DFT results

KHgSb [P63/mmc], neutral Hg vacancy, 24-atom cell, from the pure elements by PBE (remark: doubtful) => formation enthalpy 1.48 eV
orthorhombic Hf3 O8 Zr1 [Pmm2, #25], neutral Cu in an interstitial position (Cu_{i}), pure-element reservoirs, 24-atom supercell by MACE-MPA-0 (machine-learned potential) => formation enthalpy 4.43 eV
trigonal Ge6 Si1 Sn1 [P3m1, #156], neutral Ge antisite on the Sn site (Ge_{Sn}), pure-element reservoirs, 32-atom supercell by optB86b-vdW (remark: doubtful: it includes the strain energy of another functional's geometry) => formation enthalpy -0.48 eV
tetragonal hafnium oxide, neutral vacancy on the O sublattice (V_{O}), supercell of 24 atoms, under hafnium-rich conditions by r²SCAN => formation enthalpy 0.91 eV
α-tantalum hemicarbide, neutral vacancy on the C sublattice (V_{C}), -1.5% biaxial (0001) strain, 27-atom supercell, C-rich conditions by PET-OMAD-S (machine-learned potential) => formation enthalpy 2.42 eV
orthorhombic Nb1 Si4 Ti3 [Pmmm, #47], neutral Si antisite on the Ti site (Si_{Ti}) (site 1 of 3), pure-element reservoirs, 32-atom supercell by PBEsol => formation enthalpy 1.30 eV
SnGe3Si2N8 [Pm], neutral Sn-on-Si antisite (site 1 of 2), 28-atom cell, from the pure elements by PET-OMat-S (machine-learned potential) => formation enthalpy 4.12 eV
vacancy-ordered double perovskite Rb2WCl6, neutral Rb self-interstitial (Rb_{i}), pure-element reservoirs, 36-atom supercell by SCAN (remark: doubtful: it includes the strain energy of another functional's geometry) => formation enthalpy -0.19 eV
trigonal As1 In3 P2 [P3m1, #156], neutral As antisite on the In site (As_{In}) (next to 3 As and 1 P), pure-element reservoirs, 24-atom supercell by PBEsol => formation enthalpy 1.60 eV
trigonal Al3 Cu1 Pt1 [P-3m1, #164], neutral vacancy on the Cu sublattice (V_{Cu}), pure-element reservoirs, 30-atom supercell by PBE => formation enthalpy 0.66 eV
trigonal Mg1 O8 Zn7 [P3m1, #156], neutral vacancy on the Zn sublattice (V_{Zn}) (site 5 of 7), pure-element reservoirs, 48-atom supercell by r²SCAN (remark: doubtful: it includes the strain energy of another functional's geometry) => formation enthalpy 6.08 eV
MgCdTe2 [P3m1], neutral Te vacancy (next to 3 Cd and 1 Mg), 36-atom cell, from the pure elements by LDA (remark: doubtful: it includes the strain energy of another functional's geometry) => formation enthalpy 3.18 eV